DFT results

r2SCAN, Reuss's bound at 300 K run on SrCa3Sn4O12 [Pm] finished: bulk modulus (Reuss bound) at 300 K calculated with r²SCAN = 157.7 GPa